Task: estimate the HSE06 result for an interstitial Si atom (Si_i) in cubic zinc sulfide (remark: this charge state isn't settled).
Answer: r_min(Si–S), charge state q = 0 2.04 Å and r_min(Si–S), charge state q = -1 2.11 Å